Simulation summary

According to r2SCAN+rVV10, an unsupported 8-cation-layer (011) slab cleaved from ferroelectric o-ZrO2 (Pca21) (polar axis c, bare) (remark: not checked against measurements; it may have no barrier to the lower form; only metastable) has an effective co-ordination number of cation layer 7, counting inwards from the face with positive bound polarisation charge of 6.1 and an effective co-ordination number of cation layer 8, counting inwards from the face with positive bound polarisation charge of 5.2.